Computed values

We ran PBEsol on hexagonal As1 K1 Sn1 [P63mc] and found that its calculated E_g^dir is 0.461 eV.